Simulation summary

Compound, Symmetry, Theory, Volume [Å³/atom]
FeMn3Si4, "R3, #146", r2SCAN, 11.6